Simulation summary

[rev-vdW-DF2] elementary step *SiH2F2 → *SiHF2 + *H on the Si/Ti-terminated (131) facet of TiSi2 (C54 structure, a < b < c) (remark: this method missed its lab check): activation barrier relative to the adsorbed reactant = 0.02 eV, transition-state energy referenced to the vapour-phase reactant = -1.24 eV
[optB88-vdW//rev-vdW-DF2] CH3CH2CHC* → CH3CHCHC* + H* on Rh(111) (remark: the same calculation in rev-vdW-DF2 missed its lab check): activation barrier relative to the adsorbed reactant = 0.83 eV
[optB88-vdW//rev-vdW-DF2] IrF6* dissociation to IrF5* + F* on the IrAl(110) surface exposing both Al and Ir (remark: the same calculation in rev-vdW-DF2 missed its lab check; the surface itself rearranges; it probably has a faster way to split): activation barrier relative to the adsorbed reactant = 0.03 eV, transition-state energy referenced to the vapour-phase reactant = -4.67 eV
[optB88-vdW//rev-vdW-DF2] breakdown of SiH(CH3)2 already adsorbed on iridium (111) into SiHCH3* and CH3* (remark: the same calculation in rev-vdW-DF2 missed its lab check; the path may rise further; only an estimate, as no saddle converged; a reactant or product has no intact minimum; further bonds break past the saddle): activation barrier relative to the adsorbed reactant = 0.11 eV
[rev-vdW-DF2] formation of TaF4* and an adsorbed nitrogen atom from TaNF4* on nitrogen-terminated ε-TaN(10-11) (remark: this method missed its lab check; the saddle has no imaginary mode on a rigid slab; the barrier may be too low, as DFT didn't follow the whole path): activation barrier relative to the adsorbed reactant = 1.37 eV
[optB88-vdW//rev-vdW-DF2] transfer of one hydrogen atom from NH3* to the surface, leaving NH2*, on Ru(0001) initially covered with 1.3 Cp rings/nm², lateral cell area: 1.59 nm² (remark: the same calculation in rev-vdW-DF2 missed its lab check on clean surfaces' barriers): activation barrier relative to the adsorbed reactant = 1.21 eV, reverse activation energy relative to the separately adsorbed products = 1.44 eV
[rev-vdW-DF2] reaction Si2* → 2 Si* on Si-terminated tetragonal WSi2(112) (remark: this method missed its lab check; the surface itself rearranges; the saddle has no imaginary mode on a rigid slab): activation barrier relative to the adsorbed reactant = 0.25 eV
[RPBE//rev-vdW-DF2] CCCC(a) → CCC(a) + C(a), NiSi2(111), Si termination (remark: the surface itself rearranges; a much lower path may exist): activation barrier relative to the adsorbed reactant = 2.13 eV
[RPBE//rev-vdW-DF2] the reaction CH3CCHC(C)O* → CH3CCHCC* + O* on Mo(321): activation barrier relative to the adsorbed reactant = 0.57 eV
[r2SCAN+rVV10//rev-vdW-DF2] reaction SiH4* → SiH3* + H* on Si-terminated tetragonal MoSi2(112) precovered with 4.0 N(CH3)2 per nm², lateral cell area: 1.24 nm² (remark: the same calculation in rev-vdW-DF2 missed its lab check on clean surfaces' barriers; the saddle has no imaginary mode on a rigid slab): activation barrier relative to the adsorbed reactant = 0.85 eV, transition-state energy referenced to the vapour-phase reactant = 0.60 eV, transition-state destabilisation relative to the clean surface, both energies referenced to the gas (positive = less stable) = 0.44 eV
[r2SCAN+rVV10//rev-vdW-DF2] reaction RhCp(CO)2* → RhCp(CO)* + CO* on Al/Rh-terminated RhAl(110) (remark: the same calculation in rev-vdW-DF2 missed its lab check): activation barrier relative to the adsorbed reactant = 0.23 eV, transition-state energy referenced to the vapour-phase reactant = -2.75 eV
[rev-vdW-DF2] elementary step SiBr3Cl* + * → SiBr2Cl* + Br* on TaSi2(10-12) with Si termination (remark: this method missed its lab check): activation barrier relative to the adsorbed reactant = 0.32 eV, transition-state energy referenced to the vapour-phase reactant = -0.19 eV
[r2SCAN+rVV10//rev-vdW-DF2] the reaction Ni(CO)* → Ni* + CO* on Ni/Si-terminated NiSi(111) (remark: the same calculation in rev-vdW-DF2 missed its lab check): activation barrier relative to the adsorbed reactant = 1.48 eV
[RPBE//rev-vdW-DF2] conversion of adsorbed MoO2(NH2) to adsorbed MoO(NH)(OH) on Mo/N-terminated β-Mo2N(001): activation barrier relative to the adsorbed reactant = 1.63 eV
[r2SCAN+rVV10//rev-vdW-DF2] the reaction CHNH* → CNH* + H* on Ru/Si-terminated CsCl-type RuSi(110) (remark: the same calculation in rev-vdW-DF2 missed its lab check): activation barrier relative to the adsorbed reactant = 0.74 eV
[RPBE//rev-vdW-DF2] breakdown of CH3C(N)NCO already adsorbed on copper (111) into CH3CN* and NCO*: activation barrier relative to the adsorbed reactant = 0.62 eV